Computed values

| crystal | method | remark | n-type Schottky barrier [eV] | p-type Schottky barrier [eV] |
|---|---|---|---|---|
| film of R-3m PdCoO$_2$ (0001) on P2$_1$3 RuSi (100) | r2SCAN+rVV10 with HSE06 band edges | this method failed a lab check: a barrier's change between two metals on one substrate | 0.419 | 0.277 |
| film of P4/mmm MnAl (101) on Cmc2$_1$ Al$_4$CO$_4$ (010) | r2SCAN+rVV10 with HSE06 band edges | this method failed a lab check: a barrier's change between two metals on one substrate | 1.43 | 3.78 |
| V$_3$Ge/Ge (111) | r2SCAN with HSE06 band edges | - | 0.582 | 0.0702 |
| P63/mmc Ti2AlN(0001) on C2/m Sb2AsS2(20-1) | r2SCAN+rVV10 with HSE06 band edges | this method failed a lab check: a barrier's change between two metals on one substrate | 0.179 | 0.427 |
| R-3m Bi(0001) on C2/m Zn2V2O7(110) | r2SCAN+rVV10 with HSE06 band edges | this method failed a lab check: a barrier's change between two metals on one substrate | 0.398 | 3.05 |
| film of P6/mmm YSi$_2$ (10-10) on P2$_1$2$_1$2$_1$ BaSiO$_3$ (001) | r2SCAN+rVV10 with HSE06 band edges | this method failed a lab check: a barrier's change between two metals on one substrate | 1.96 | 4.50 |
| Fm-3m Al(100) on I41/a SrWO4(001) | r2SCAN+rVV10 with HSE06 band edges | this method failed a lab check: a barrier's change between two metals on one substrate | 0.569 | 5.38 |
| Fm-3m Cu(111) on R-3m KLuS2(10-14) | r2SCAN+rVV10 with HSE06 band edges | this method failed a lab check: a barrier's change between two metals on one substrate | 0.891 | 2.39 |